First-principles data

At the harmonic transition-state theory on r²SCAN+rVV10//rev-vdW-DF2 level, the reaction HCOOH* → COOH* + H* on Mo(110) precovered with 1.7 (CH3)3CN per nm² (1.75 nm² cell) (remark: the same calculation in rev-vdW-DF2 missed its lab check on clean surfaces' barriers; any barrier to entering the layer is left out) shows a log10 of the unblocked reaction probability per gas-surface encounter at 300 °C (no blocking by the layer) of 0.0.
According to harmonic transition-state theory on RPBE//rev-vdW-DF2, the reaction Ru(cymene)(tmm)* → Ru(tmm)* + cymene* on Ru(0001) precovered with 7.5 NH per nm² (1.59 nm² cell, cymene: p-cymene, tmm: trimethylenemethane) (remark: the layer has a lower arrangement that the search missed; the path may rise further; only an estimate, as no saddle converged; may be too fast, as any rise to the separated fragments isn't counted) has a log10 of the unblocked reaction probability per gas-surface encounter at 300 °C (no blocking by the layer) of -15.8.
According to harmonic transition-state theory on rev-vdW-DF2, the decomposition of NH3* into NH2* and H* over Ir(211) with MeCp preadsorbed at 1.6 × 10¹⁴ cm⁻² (supercell area of 1.82 nm²) (remark: this method missed its lab check on clean surfaces' barriers; any barrier to entering the layer is left out) has a log10 of the unblocked reaction probability per gas-surface encounter at 300 °C (no blocking by the layer) of -0.1.